DFT results

Q: What does r2SCAN+U give for NaBa2Ni3O6 (C2/m)?
A: The heat of formation is -1.80 eV per atom.

Task: estimate the r2SCAN+rVV10 result for C12H11CuIN3O (P-1).
Answer: heat of formation -0.08 eV per atom